Calculations on KNaCdTe2 (I-4m2, No. 119) with hybrid DFT (HSE06) yield a calculated least direct gap of 1.78 eV, a calculated band gap with spin-orbit coupling of 1.61 eV and a calculated least direct gap with spin-orbit coupling of 1.61 eV.
With r²SCAN+U, we obtain for Ba2FeReO6 (I4/mmm, No. 139) a reflectance (450 nm) of 17 %, a reflectance (550 nm) of 16 %, a reflectance (633 nm) of 11 % and a reflectance (650 nm) of 10 %.
Calculations on Rb3DyBi2Te6 (C2/m, No. 12) with r²SCAN+rVV10 yield a nearest neighbours (Dy–Te) of 3.10 Å, a nearest neighbours (Bi–Te) of 3.15 Å and a nearest neighbours (Rb–Te) of 3.62 Å.
With r²SCAN shifted to the HSE06 gap, we obtain for AmI2·2H2O (C2/c, No. 15) a refractive index at 589 nm (perpendicular to the ab plane) of 1.93, a refractive index at 589 nm (along b) of 2.05 and a refractive index at 589 nm (along a) of 2.10.
With DFT (r2SCAN), we obtain for Sc12IrIn3 (P4/mmm, No. 123) an energy of formation of -0.4 eV/atom.
Calculations on calcium metaborate-I with r²SCAN shifted to the HSE06 gap yield an onset of direct absorption at 1 per μm of 7.40 eV, a calculated onset above band gap of 0.27 eV, an onset of direct absorption at 10 per μm of 8.35 eV, a direct absorption at 589 nm of 0.00 per μm and an efficiency of an ideal solar cell 0.5 μm thick by direct absorption of 0.0 %.
With r²SCAN+U, we obtain for K2Mn(SO4)F3 (P21/c, No. 14) an effective density of valence states at 300 K of 3.1e+20 per cm³, a distance to the next valence band of its spin of 0.00 eV and a distance to the valence top of the other spin of 0.38 eV.
With DFT (r2SCAN), we obtain for Gd2B3C2 (Cmmm, No. 65) a mean Bader charge (Gd) of 1.61 e, a mean Bader charge (B) of 0.68 e and a mean Bader charge (C) of -2.63 e.
Calculations on Sc5Ru4Al (P4/mmm, No. 123) with DFT (r2SCAN) yield a colour CIELAB (L*) of 72, a colour CIELAB (a*) of -4, a colour CIELAB (b*) of 2 and a colour CIELAB (C*) of 4.
Calculations on Sr2FeHfO6 (C2/m, No. 12) with r²SCAN+U yield a states at Fermi level with spin-orbit coupling of 0.03 per eV per atom.
Calculations on Na4Ra3Sb4 (Immm, No. 71) with r²SCAN+rVV10 yield a volume of 34 Å³/atom.
Calculations on K3FeS3 (P21/c, No. 14) with r²SCAN+rVV10 yield a mean Bader charge (K) of 0.81 e, a mean Bader charge (Fe) of 1.16 e and a mean Bader charge (S) of -1.19 e.